Compound & Space group & Functional & Theoretical E$_g$ [eV] \\
\hline
YPo & Fm-3m & HISS & 0.00 \\